zircon-structured HfSiO4(100) with a Pt(111) overlayer was studied in r²SCAN+rVV10, where its spacing equals 2.01 Å.

the NbTe2(10-1)/Y3TaO7(010) interface was studied in r²SCAN+rVV10, where its shortest distance across equals 1.93 Å and its interface dipole equals 1.40 eV.

the SrGeTeO6(0001)/hexagonal BN(0001) interface was studied in r²SCAN+rVV10, where its work of separation equals 0.348 J/m², its shortest distance across equals 2.98 Å and its interface dipole equals -0.134 eV.

Within r²SCAN+rVV10 with HSE06 band edges, a film of K2PtS2(011) on Te(10-10), coincidence cell 2 is found to have a valence offset (film less substrate) of -0.209 eV and a conduction offset (film less substrate) of 1.78 eV.

Within r²SCAN+rVV10 with HSE06 band edges, a MoS2/WSe2 van der Waals heterostructure (remark: this method failed a lab check: barrier for holes) is found to have a hole barrier from the lower sheet into the upper of 0.986 eV.

TiO2(101) (anatase type) with a Sn(100) overlayer was studied in r²SCAN+rVV10, where its spacing equals 2.38 Å.

a film of AlInP2(100) [zincblende (110)] on Si(110), coincidence cell 3 was studied in r²SCAN+rVV10 with HSE06 band edges, where its valence offset (film less substrate) equals -0.571 eV and its conduction offset (film less substrate) equals 0.500 eV.

a W3Tc/a-HfO2 gate stack was studied in r²SCAN (remark: a learned potential made the glass), where its work function of the parted electrode equals 4.26 eV and its unrelaxed work of separation equals 2.90 J/m².